DFT results

an O vacancy near the interface of SiO2 on 4H-SiC(1-100), 3.2 Å into the amorphous SiO2 from interface 2, at a site bonded to 2 Si
functional: hybrid DFT (HSE06)
remark: one site in one model; a metastable level; not converged with the cell's size; this method missed its lab check
defect level (+2/+1) above EV of 4H-SiC: 0.72 eV
+2/+1 transition level below the CBM of 4H-SiC: 2.41 eV
(+2/+1) charge transition level above the VBM of amorphous SiO₂: 3.14 eV
separation between the amorphous SiO₂ conduction-band edge and the +2/+1 trap level, EC − Et: 4.34 eV